Calculated properties

Within SevenNet-0+D3(BJ) (machine-learned potential), La_Ce in orthorhombic CsCeCuS3 [Cmcm, No. 63] (1 in every 6 substituted) is found to have an energy of substitution of 0.06 eV.
Within r²SCAN, Cd_Ga (site 1 of 3) in orthorhombic Ca2IrPd3Ga4 [C222, No. 21] (1 in every 12 substituted) is found to have a density of states N(E) averaged over approximately EF ± 0.4 eV of 0.398 states/eV per atom.